DD-RSH-CAM run on rhombohedral BaTiO3, Mo in an interstitial position (remark: a lower state may be missing; a charge may not be stable; the guest may have taken a host atom's site; this method missed its lab check on levels) finished: zero-phonon line for hole capture in charge state +4 = 2.69 eV, lattice reorganization energy λ (h⁺ capture, initial q = +4) = 1.32 eV, ⟨ħω⟩ (h⁺ capture, initial q = +4) = 57 meV, lower-bound Huang-Rhys factor for capture of a hole by the defect with charge +4 = 23.2, classical barrier for nonradiative hole capture in charge state +4 = 0.36 eV, peak photon energy emitted if hole capture by the +4 charge state is radiative = 1.37 eV